Calculated properties

Within r²SCAN+rVV10 with HSE06 band edges, a film of orthorhombic NiSi(001) on trigonal BaMg2P2(10-11) (remark: this method failed a lab check: a barrier's change between two metals on one substrate) is found to have an n-type Schottky barrier height of 0.09 eV and a p-type Schottky barrier height of 1.67 eV. Within DFT-r2SCAN, Er3Si5(0001)/Si(111) interface with S substituted for Si (1.3×10¹⁴ cm⁻²) (remark: a lone dopant may differ; an idealized interface; this method failed its lab check) is found to have a solute segregation energy ΔE_seg referenced to a bulk-like site in Si of -2.08 eV, an impurity segregation energy (interface minus bulk Er3Si5) of 0.69 eV, a ΔE for impurity transfer (bulk Si → bulk Er3Si5) of -2.77 eV and an electron barrier change due to interface doping, Φ_Bn(doped) − Φ_Bn(clean) of -0.02 eV. a HfNi2Si2/α-Ga2O3(0001) Schottky contact was studied in r²SCAN with HSE06 band edges (remark: this method failed its lab check), where its n-type Schottky barrier height equals 0.08 eV and its p-type Schottky barrier height equals 4.55 eV. Within r²SCAN+rVV10, the cubic ZrIr3(100)/orthorhombic SrSnO3(010) interface (remark: this method failed a lab check: work of separation) is found to have a work of separation W_sep of 3.56 J m-2. P-4m2 Ga2AsP(100) [zincblende (110)] on F-43m SiGe(110) was studied in r²SCAN+rVV10, where its ideal work of separation equals 2.56 J m-2, its minimum film–substrate interatomic distance equals 2.29 angstrom and its dipole at the interface equals -0.19 eV. single-layer MoTe2/Pt(110) was studied in r²SCAN+rVV10 with HSE06 band edges (remark: this method failed a lab check: a barrier's change between two contacts, against spectra), where its n-type Schottky barrier height equals 0.82 eV and its p-type Schottky barrier height equals 0.555 eV. Within r²SCAN+rVV10 with HSE06 band edges, orthorhombic Gd3GaO6(110)/orthorhombic GdAlO3(001) (remark: 4f levels left out) is found to have a VBO (film − the substrate) of 0.00 eV and a CBO (film − the substrate) of -1.51 eV. Within r²SCAN+rVV10 with HSE06 band edges, rhombohedral B(01-12)/tetragonal SnO2(100) is found to have a VBO (film − the substrate) of 3.59 eV and a CBO (film − the substrate) of 2.79 eV. a CuPd(110)/Ta3N5(110) stack was studied in r²SCAN+rVV10 (remark: this method failed its lab check), where its work of separation W_sep equals 1.82 J m-2, its min(W_sep, 2γ_metal) equals 1.82 J m-2 and its wetting angle equals 94 deg. AgGa on amorphous SiO2 was studied in r²SCAN with HSE06 band edges (remark: a learned potential made the glass; doubtful), where its p-type Schottky barrier height equals 5.131 eV. Within r²SCAN+rVV10, the cubic InAs(100)/tetragonal BaO2(001) interface is found to have a work of separation W_sep of 0.47 J m-2, a shortest distance across the interface of 2.43 angstrom and an interfacial dipole energy of 1.15 eV. Within r²SCAN+rVV10, the fluorite CaF2(111)/trigonal BaMg2Bi2(0001) interface is found to have a work of separation W_sep of 0.40 J m-2, a shortest distance across the interface of 2.00 angstrom and an interfacial dipole energy of -1.29 eV.